Task: estimate the CCSD(T)//ωB97X-D3(BJ) result for the gas-phase ion-pair formation e⁻ + InMe(NHMe) → In(NHMe)⁺ + CH3⁻ + e⁻ (remark: not checked against measurements).
Answer: thermodynamic energy threshold E_thr at 0 K 8.04 eV

Task: estimate the B2GP-PLYP-D3(BJ)//ωB97X-D3(BJ) result for the gas-phase dissociative electron attachment e⁻ + Ru(CO)2(CNMe) → Ru(CO)2⁻ + CNMe (CNMe: methyl isocyanide) (remark: not checked against measurements).
Answer: thermodynamic energy threshold E_thr at 0 K 0.64 eV